Formula  System  Method  Result
gaseous SH⁺  cation of: sulfanyl radical  ωB97M-V//ωB97X-D3(BJ)  ground state multiplicity M 3
gaseous ReH4  name: rhenium tetrahydride  ωB97M-V//ωB97X-D3(BJ)  ground state multiplicity M 2
gaseous Co(tmeda)(HCOO)Cl  tmeda: tetramethylethylenediamine  ωB97M-V//ωB97X-D3(BJ)  multiplicity of the most stable spin state 4
gaseous CoO(OH)⁻  anion of: hydroxooxocobalt  ωB97M-V//ωB97X-D3(BJ)  ground state multiplicity M 4